{"compound": "lanthanum nickel iridium arsenide LaNiIrAs2", "space_group": "P4/nmm, no. 129", "method": "DFT-r2SCAN", "electronic DOS at the Fermi energy [per eV per atom]": 0.47}